Calculated properties

[GAM] BaCaZnTe3 [Cmcm, no. 63], neutral Zn-site vacancy (V_{Zn}), pure-element reservoirs, 36-atom supercell (remark: doubtful: it includes the strain energy of another functional's geometry): energy of formation = 1.58 eV
[r2SCAN+rVV10] RbK2Cu3As2 [R-3m, no. 166], neutral As-site vacancy (V_{As}), pure-element reservoirs, 32-atom supercell: energy of formation = 3.54 eV
[DFT (PBEsol)] FeCoGaSi [F-43m, no. 216], neutral Ga-site vacancy (V_{Ga}), pure-element reservoirs, 32-atom supercell: energy of formation = 0.81 eV
[DFT (PBEsol)] Sc8P3S4 [C2/m, no. 12], neutral P-site vacancy (V_{P}) (site 2 of 2), pure-element reservoirs, 30-atom supercell: energy of formation = 3.34 eV
[DFT (r2SCAN)] Rb2AsP2 [Fmmm, no. 69], neutral As-site vacancy (V_{As}), pure-element reservoirs, 30-atom supercell: energy of formation = 1.74 eV
[DFT (PBEsol)] Ta2Ge [I4/mcm], neutral Ge vacancy, 24-atom cell, Ta-rich: energy of formation = 1.31 eV
[DFT-LDA] ordered Ge0.125Si0.875 [C2/m, no. 12], neutral Si-site vacancy (V_{Si}) (site 4 of 7), in the germanium-rich limit, using a cell of 48 atoms (remark: doubtful: it includes the strain energy of another functional's geometry): energy of formation = 3.54 eV
[DFT (PBEsol)] TiTaWRu [P4mm], neutral Ta vacancy, 32-atom cell, from the pure elements: energy of formation = 4.45 eV
[r2SCAN+D4] Ba4Mg5La [P4/mmm, no. 123], neutral antisite Ba on the La sublattice (Ba_{La}), pure-element reservoirs, 40-atom supercell (remark: doubtful: it includes the strain energy of another functional's geometry): energy of formation = 0.25 eV
[PET-OMat-S (machine-learned potential)] V2NiAu [P4/mmm, no. 123], neutral antisite vanadium on the Ni sublattice, pure-element reservoirs, 32-atom supercell: energy of formation = 0.60 eV
[r2SCAN+D3(BJ)] TaW2MoS8 [Cm, no. 8], neutral S-site vacancy (V_{S}) (site 4 of 8), pure-element reservoirs, 24-atom supercell: energy of formation = 3.45 eV
[SevenNet-0 (machine-learned potential)] PdNi2InSb [P3m1, no. 156], neutral antisite In on the Pd sublattice (In_{Pd}), pure-element reservoirs, 30-atom supercell: energy of formation = 0.55 eV
[PET-MAD-S 1.6 (machine-learned potential)] YPdAs [P4/nmm, no. 129], neutral He in an interstitial position (He_{i}), pure-element reservoirs, 24-atom supercell: energy of formation = 1.43 eV
[MACE-MPA-0 (machine-learned potential)] SrCuO6I [P312, no. 149], neutral H in an interstitial position (H_{i}), pure-element reservoirs, 27-atom supercell: energy of formation = -1.36 eV
[r2SCAN+SOC] ordered Sn0.5Si2.5Ge2C [P1, no. 1], neutral Si-site vacancy (V_{Si}) (site 4 of 5), pure-element reservoirs, 24-atom supercell (remark: doubtful: it includes the strain energy of another functional's geometry): energy of formation = -0.28 eV
[PET-OMat-S (machine-learned potential)] Ca6FeN5 [P63/mcm, no. 193], neutral interstitial N (N_{i}), pure-element reservoirs, 24-atom supercell: energy of formation = -0.03 eV
[optB88-vdW] Sc4AuZnGa2 [R-3m, no. 166], neutral Sc-site vacancy (V_{Sc}) (next to 3 Au, 4 Ga and 1 Zn), pure-element reservoirs, 32-atom supercell (remark: doubtful: it includes the strain energy of another functional's geometry): energy of formation = 1.75 eV
[BEEF-vdW] Si5C [Cmc21], neutral C vacancy, 60-atom cell, C-rich (remark: doubtful: it includes the strain energy of another functional's geometry): energy of formation = 0.35 eV
[DFT (PBEsol)] Sc2Fe3Ir [R-3m, no. 166], neutral Sc-site vacancy (V_{Sc}), pure-element reservoirs, 24-atom supercell: energy of formation = 3.69 eV
[DFT (PBEsol)] La2Sb [P4/nmm, no. 129], neutral La-site vacancy (V_{La}) (5-fold site), in the lanthanum-rich limit, using a cell of 24 atoms: energy of formation = 2.56 eV
[MS-PBEl] Sc2Co3Pt [R-3m, no. 166], neutral O in an interstitial position (O_{i}), pure-element reservoirs, 24-atom supercell (remark: doubtful: it includes the strain energy of another functional's geometry): energy of formation = -1.43 eV
[hybrid DFT (HSE06)] Hf3Ti7Ga3Sb3 [P-62m, no. 189], neutral antisite Hf on the Ga sublattice (Hf_{Ga}), pure-element reservoirs, 32-atom supercell (remark: doubtful: it includes the strain energy of another functional's geometry): energy of formation = 2.74 eV
[MACE-MPA-0 (machine-learned potential)] Sr2YRh4Sb3 [P-4m2, no. 115], neutral antisite Sr on the Rh sublattice (Sr_{Rh}) (site 3 of 3), pure-element reservoirs, 30-atom supercell: energy of formation = 2.89 eV
[GAM] Sc6ZnIn [P4/mmm], neutral B interstitial, 32-atom cell, from the pure elements (remark: doubtful: it includes the strain energy of another functional's geometry): energy of formation = 1.96 eV